bare TiN(100), reaction Ru(EtCp)(NC4H4) → C11H12NRu* + H* (by C-H scission, on the surface's metal atoms; Ru(EtCp)(NC4H4) = (ethylcyclopentadienyl)(pyrrolyl)ruthenium) at a full inhibitor layer of bis(dimethylamino)dimethylsilane (bound by SiMe2(NMe2)2 → SiC4H12N* + C2H6N*; 1.1 per nm²), 1.78 nm² cell, gas at 10 Pa; transition-state theory on rev-vdW-DF2//r²SCAN+rVV10 (remark: not checked against measurements; an unconfirmed saddle; assumes that the H is carried off; its electronic state is in doubt; with estimated vibrations); log10 of the net turnover frequency in s⁻¹ at 150 °C, neglecting competing reactions: -15.6; log10 of the net turnover frequency in s⁻¹ at 250 °C, neglecting competing reactions: -12.8; log10 of the net turnover frequency in s⁻¹ at 350 °C, neglecting competing reactions: -10.8
amorphous HfO2 with 6.7 OH per nm², reaction [C6H6N]* + LaCp3 → C5H5* + [C6H6N]La(C5H5)2 (LaCp3 = tris(cyclopentadienyl)lanthanum) at a full inhibitor layer of aniline (bound by aniline + OH* → C6H6N* + H2O; 4.2 per nm²), 1.19 nm² cell, gas at 10 Pa; transition-state theory on rev-vdW-DF2//r²SCAN+rVV10 (remark: not checked against measurements; one patch of a glass that a learned potential made; with estimated vibrations); k_B T² d ln k_des/dT for the gaseous product at 250 °C: 1.33 eV; log10 of the desorption rate constant of the gaseous product in s⁻¹ at 250 °C: 6.8
bare Ru(0001), reaction Hf(NMe2)4 → Hf(NMe2)3* + NMe2* (Hf(NMe2)4 = tetrakis(dimethylamido)hafnium) at a full inhibitor layer of CF3C2H4SH (bound by CF3C2H4SH → C3H4SF3* + ½ H2; 5.7 per nm²), 1.57 nm² cell, gas at 10 Pa; transition-state theory on r²SCAN+rVV10 (remark: not checked against measurements; a surface atom is drawn up, over an unknown barrier; from a constrained structure, not a true saddle; the inhibitors move aside, over an unknown barrier; with estimated vibrations); log10 of the prefactor of the reaction from the adsorbed state in s⁻¹ at 250 °C: 8.6; log10(k/s⁻¹) from the adsorbed state at 250 °C: -58.5
clean (111) surface of copper, reaction [C4H11O3Si]* + HfCp(NMe2)3 → NMe2* + [C4H11O3Si]Hf(C5H5)(NMe2)2* (HfCp(NMe2)3 = (cyclopentadienyl)tris(dimethylamido)hafnium) at a full inhibitor layer of butyltrihydroxysilane (bound by Si(nBu)(OH)3 → SiC4H11O3* + ½ H2; 5.4 per nm²), 1.48 nm² periodic slab, gas held at 10 Pa; transition-state theory on optB88-vdW//r²SCAN+rVV10 (remark: not checked against measurements; a surface atom is drawn up, over an unknown barrier; an inhibitor lifts off the surface, over an unknown barrier; from a constrained structure, not a true saddle; the final products' energy is unknown; the reference layer relaxed to a lower form; with estimated vibrations); log10 of the net turnover frequency in s⁻¹ at 150 °C, neglecting competing reactions: -39.6; log10 of the net turnover frequency in s⁻¹ at 250 °C, neglecting competing reactions: -32.5; log10 of the net turnover frequency in s⁻¹ at 350 °C, neglecting competing reactions: -27.7
bare W(110), reaction [C4H9S]* + ZrCp(NMe2)3 → NMe2* + [C4H9S]Zr(C5H5)(NMe2)2 (ZrCp(NMe2)3 = (cyclopentadienyl)tris(dimethylamido)zirconium) at a full inhibitor layer of butanethiol (bound by BuSH → C4H9S* + ½ H2; 6.1 per nm²), less one molecule per cell,, 1.48 nm² cell; optB88-vdW//r²SCAN+rVV10 (remark: not checked against measurements; from a constrained structure, not a true saddle; the reference layer relaxed to a lower form); E_TS relative to the separated reactants: 5.94 eV; surface reaction barrier starting from the adsorbed state: 6.78 eV
amorphous SiO2 with 4.1 OH per nm², reaction O-[C3H9Si]* + Cu(hfac)2 → O-Cu(hfac)* + [C3H9Si]hfac (Cu(hfac)2 = bis(hexafluoroacetylacetonato)copper) at a full inhibitor layer of (dimethylamino)trimethylsilane (bound by SiMe3(NMe2) + H* → SiC3H9* + C2H7N; 2.8 per nm²), 1.45 nm² cell; r²SCAN+rVV10 (remark: one patch of a glass that a learned potential made; the slab has a lower form); Bader charge of the reacting Si atom at the transition state: 2.92 e; Bader charge of the reacting Cu atom at the transition state: 1.27 e
amorphous Si3N4 with 4.3 NH2 and 4.3 NH per nm², carrying the product of N-H* + CoCp2 → N-Co(C5H5)* + CpH, H2 adsorbed, 1.16 nm² cell; ωB97M-V//r²SCAN+rVV10 (remark: not checked against measurements; a bond of the adsorbed molecule is much longer than in the gas; includes a rearrangement of the surface; one patch of a glass that a learned potential made; the precursor's own reaction is doubtful; the reference surface relaxed to a lower form; the slab has a lower form); energy change on adsorption of the intact molecule (negative if bound): -0.27 eV
amorphous Al₂O₃ surface bearing 7.2 OH groups per nm², reaction O-H* + InCp → O-In* + CpH (InCp = (cyclopentadienyl)indium) at a full inhibitor layer of (dimethylamino)trimethylsilane (bound by SiMe3(NMe2) + H* → SiC3H9* + C2H7N; 2.7 per nm²), less one molecule per cell,, 1.11 nm² periodic slab, gas held at 10 Pa; transition-state theory on r²SCAN+rVV10 (remark: not checked against measurements; one patch of a glass that a learned potential made; the slab has a lower form; with estimated vibrations); log10 of the desorption rate constant of the gaseous product in s⁻¹ at 250 °C: 11.6; log10 of the reaction probability per surface collision at 250 °C: -3.3